Relaxed structures from a DFT study of Ga on In's site next to Mg on In's site in In2O3 (Ia-3); on the In site with 6 O at a mean 2.18 Å and the In site with 6 O at a mean 2.19 Å

They can include metastable forms, forms that only their symmetry keeps from distorting, and reference structures, such as a clean host or a free molecule. Many lattices were held, and may come from another functional. Learned potentials proposed many of the starting structures, and made any amorphous part.

A supercell with the defect (1 Ga, 62 In, 1 Mg and 96 O atoms, net moment 1 μB), relaxed in HSE06:
160
Lattice="0 -10.157 -10.157 0 -10.157 10.157 -10.157 0 10.157" pbc="T T T"
In -2.163 -10.194 -7.684
O -0.966 -11.578 -6.458
O -1.42 -8.81 -6.144
In -2.54 -12.351 -5.094
In -0.002 -10.156 -5.1
O -1.42 -13.887 -4.11
O -3.641 -8.815 -4.125
O -4.106 -11.577 -3.736
O -1.346 -11.123 -3.683
O -0.972 -6.496 -3.746
In -0.003 -12.704 -2.89
In -2.195 -15.252 -2.549
In -2.882 -10.159 -2.546
In -2.194 -5.076 -2.543
In -5.078 -12.7 -2.196
In -0.002 -7.618 -2.197
O -3.728 -14.276 -1.413
O -6.434 -11.125 -1.42
O -1.346 -9.194 -1.421
O -4.105 -8.744 -1.352
O -0.971 -13.864 -1.349
O -0.961 -3.668 -1.346
O -1.417 -16.692 -0.98
O -3.659 -11.51 -0.973
O -1.416 -6.428 -0.974
In -5.089 -15.227 0.005
In -2.541 -13.05 0.004
In -7.63 -12.327 -0.009
Ga -10.092 -10.209 0.021
In -5.073 -10.16 0.001
In -0.004 -10.161 0.003
In -2.538 -7.964 0
In -0.001 -5.075 0.001
In -2.529 -2.848 -0.027
O -1.314 -1.299 0.87
O -3.663 -16.564 0.99
O -1.423 -11.511 0.983
O -6.487 -8.81 0.962
O -3.656 -6.423 0.969
O -0.902 -18.982 1.153
O -6.069 -11.574 1.345
O -0.968 -8.74 1.348
O -4.099 -3.651 1.341
O -1.346 -14.276 1.415
O -4.114 -13.804 1.351
O -8.85 -11.032 1.353
O -3.731 -9.188 1.418
O -6.433 -6.051 1.419
O -1.345 -4.079 1.413
In -0.006 -12.694 2.21
In -5.077 -7.613 2.197
In -7.278 -10.143 2.53
In -2.878 -5.071 2.535
In -2.89 -15.214 2.558
In -2.195 -10.156 2.551
In -10.155 -7.637 2.839
In -5.082 -12.681 2.895
In -5.081 -2.541 2.88
O -1.339 -16.209 3.644
O -8.82 -9.182 3.646
O -3.721 -0.974 3.638
O -4.112 -16.647 3.739
O -6.421 -14.26 3.661
O -9.187 -13.804 3.726
O -3.741 -11.116 3.656
O -6.059 -8.73 3.733
O -4.106 -6.494 3.731
O -1.346 -6.05 3.661
O -6.427 -4.102 3.666
O -0.98 -11.576 3.771
O -3.657 -13.876 4.121
O -6.509 -11.488 4.106
O -1.413 -8.811 4.11
O -8.743 -6.423 4.101
O -3.659 -3.735 4.108
In -2.534 -17.433 5.056
In -5.075 -15.223 5.089
In -0.001 -15.223 5.082
In -7.616 -13.037 5.08
In -2.563 -12.314 5.127
In -5.069 -10.143 5.101
In -0.019 -10.147 5.118
In -7.616 -7.953 5.082
In -2.553 -7.295 5.09
In -5.08 -5.083 5.078
In -0.003 -5.079 5.074
In -7.623 -2.874 5.099
In -5.073 -0.003 5.075
O -8.747 -11.502 6.044
O -6.496 -16.577 6.051
O -1.423 -13.86 6.058
O -3.663 -8.814 6.064
O -6.492 -6.423 6.056
O -6.053 -13.811 6.43
O -4.109 -11.563 6.429
O -9.204 -8.738 6.411
O -0.963 -6.506 6.433
O -6.047 -3.657 6.425
O -6.42 -19.345 6.513
O -3.729 -16.212 6.494
O -8.814 -14.271 6.501
O -6.436 -9.177 6.512
O -3.732 -6.041 6.5
O -8.821 -4.092 6.515
O -1.348 -11.045 6.593
In -5.074 -17.774 7.271
In -0.027 -12.648 7.307
In -5.039 -7.643 7.288
In -7.267 -15.233 7.624
In -7.972 -10.159 7.615
Mg -2.971 -10.206 7.601
In -7.271 -5.085 7.614
In -10.132 -17.788 7.971
In -5.063 -12.679 7.963
O -1.234 -9.474 8.632
O -8.81 -16.226 8.745
O -3.73 -14.275 8.732
O -6.439 -11.12 8.741
O -8.807 -6.053 8.74
O -6.058 -16.668 8.817
O -9.205 -11.589 8.813
O -4.008 -8.753 8.821
O -6.033 -6.511 8.817
O -9.253 -1.346 8.885
O -6.499 -13.891 9.189
O -3.673 -11.507 9.186
O -8.742 -8.815 9.187
O -6.505 -3.728 9.185
O -8.829 -19.022 9.283
In -5.053 -10.166 10.138
In -7.629 -17.452 10.166
In -10.156 -15.249 10.162
In -5.076 -15.232 10.156
In -7.617 -12.351 10.159
In -2.59 -7.959 10.196
In -7.614 -7.278 10.155
O -8.742 -13.894 11.133
O -6.48 -8.812 11.123
O -8.728 -3.711 11.125
O -9.198 -16.659 11.501
O -6.051 -11.571 11.505
O -9.188 -6.49 11.504
O -8.818 -11.128 11.582
O -3.721 -9.18 11.604
O -6.428 -6.046 11.58
In -10.139 -2.519 12.316
In -5.09 -7.61 12.365
In -7.96 -15.232 12.705
In -7.273 -10.158 12.698
In -7.964 -5.071 12.701
In -10.155 -7.619 13.047
O -8.813 -9.193 13.838
O -9.188 -13.806 13.9
O -6.049 -8.737 13.896
O -6.5 -11.499 14.274
O -8.733 -6.423 14.267
In -7.61 -7.963 15.241
O -8.738 -11.491 16.249
O -9.165 -8.725 16.608
In -7.981 -10.142 17.812
